Calculated properties

CoFe3Nb2 (space group P63/mmc) / PBEsol / compression modulus: 232 GPa
AsBSi2 (space group I-42d) / DD-RSH-CAM with spin-orbit coupling / calculated bandgap: 0.55 eV
Al15O48TiY16 (space group P-1) / r2SCAN0 (remark: the magnetic order is undecided) / net magnetization: 0.01 μB per atom
KGaTe2 (space group Fdd2) / r2SCAN / net magnetization: 0.00 μB per atom
Mg3Ni2Ti(111) slab (space group Fd-3m), no spin / r2SCAN / E_surf: 1.41 J/m2
Bi3O6Sc (space group R-3) / r2SCAN / calculated bandgap: 2.80 eV
Bi2CuFeO6 (space group P21/c) / r2SCAN+U / calculated density: 8.98 g/cm3 / signed distance to the hull of all other phases (positive above): 51 meV atom⁻¹
CuKS3Zr (space group Cmcm) / r2SCAN / electronic part of the relative permittivity at the r²SCAN level: 7.24
Ag2CuNaTe2 (space group R3m) / r2SCAN / formation energy: -0.31 eV per atom
BaMo4O16Sm2 (space group C2/c) / HSE06 (remark: 4f levels left out) / calculated bandgap: 5.02 eV
IrZn3(211) slab (space group Pm-3m) / r2SCAN / workfunction: 4.46 eV
chalcopyrite CdSb2Sn / HSE06 with spin-orbit coupling / decrease in the HSE06 bandgap on including SOC: 0.17 eV
La2O4Sr (space group Fd-3m) / r2SCAN / formation energy: -3.41 eV per atom
BaMgO2 (space group Cmcm) / r2SCAN / calculated density: 5.11 g/cm3 / signed distance to the hull of all other phases (positive above): 74 meV atom⁻¹ / crystal binding energy relative to isolated atoms: 5.15 eV per atom
Mo3N2(130) slab (space group Immm) / r2SCAN+rVV10 / E_surf: 2.10 J/m2
CuIn24S36Si11 (space group P1) / r2SCAN+rVV10 / volume per atom: 24.9 Å^3/atom
AlCu2InS3Se (space group P1) / r2SCAN / calculated density: 4.50 g/cm3 / signed distance to the hull of all other phases (positive above): 26 meV atom⁻¹ / crystal binding energy relative to isolated atoms: 3.90 eV per atom
C4ErTa3 (space group Cmmm) / r2SCAN (remark: 4f levels left out) / calculated bandgap: 0.00 eV
BeMgTe2 (space group I-42d) / HSEsol / volume per atom: 26.9 Å^3/atom
CCo2Si2Y2 (space group C2/m) / r2SCAN / volume per atom: 15.3 Å^3/atom
Ga2Mn4Ru3(001) slab (space group P-1) / r2SCAN / E_surf: 1.98 J/m2
AcAlPt2 (space group Pnma), neutral Pt monovacancy (VPt), Pt-rich / r2SCAN / formation energy E_f: 2.14 eV
Ba3MgSb2O9 (space group P63/mmc) / r2SCAN+rVV10 / elastic shear modulus: 62 GPa / Young's modulus: 157 GPa
PtZn4 (space group I4/m) / r2SCAN / net magnetization: 0.00 μB per atom